Computed values

- LaScF6 (space group Fm-3m), (110) facet, terminated by 2 F over LaScF2: r²SCAN occupied surface-state energy relative to the VBM 2.69 eV, surface LUMO depth below the bulk conduction band minimum 0.72 eV, direction-averaged surface stress (tensile positive) 0.1 N/m
- NaS2 (space group I-42d), (110) facet, terminated by S over 2 S: r²SCAN occupied surface-state energy relative to the VBM 0.42 eV, direction-averaged surface stress (tensile positive) 0.0 N/m